crystal  space group  functional  E_f [eV atom⁻¹]
PtTi2Te4  P21/m, No. 11  r2SCAN+rVV10  -0.70
Nb12CrGa5C6  Cm, No. 8  r2SCAN  -0.51